r2SCAN run on KLaNb2O6 (space group I-42m), (100) surface, 8.5 Å film finished: calculated band gap = 0.00 eV
HSE06 run on MnCo2Ga8 (space group Cmmm), (110) surface, 6.4 Å film finished: calculated band gap = 0.00 eV
r²SCAN+D3(BJ) run on GeSiC(100) slab (space group I-4m2, #119), 5.0 Å thick film finished: calculated band gap = 0.00 eV
r2SCAN run on PdNi4, (110) thin film, film thickness ~9 Å, {100}-oriented with respect to the parent cubic axes, Fe in place of the outermost Pd finished: calculated band gap = 0.00 eV
WC run on LaNi3Zn2(110) slab (space group Cmcm, #63), 12.2 Å thick film finished: calculated band gap = 0.00 eV
r2SCAN run on NbNiCuAl (space group F-43m, #216) finished: calculated band gap = 0.00 eV
PBEsol run on Pb2CdTe3(001) slab (space group Immm, #71), 13.2 Å thick film finished: calculated band gap = 0.40 eV
LDA run on Sr2RuH6 (space group Fm-3m), (110) surface, 8.0 Å film finished: calculated band gap = 1.91 eV